Simulation summary

HSE run on Cu2MoO5 (C2/m) finished: ε_inf = 3.87, lowest zone-centre optical mode frequency = 64 1/cm, highest zone-centre phonon wavenumber with the longitudinal-optical (LO) correction = 1027 1/cm
r2SCAN+rVV10 run on BaPo (Fm-3m) finished: mass density = 6.29 g/cc, energy above the lowest-energy combination of other phases = -279 meV/atom, cohesive energy per atom = 4.20 eV per atom [measured: density = 6.3 g/cm³ (halite type)]
r2SCAN0 run on La4Ba3O9 (R3, rhombohedral) finished: static dielectric constant ε_0 = 26
r²SCAN run on chalcopyrite CdSiAs2 finished: V/N = 24 Å³/atom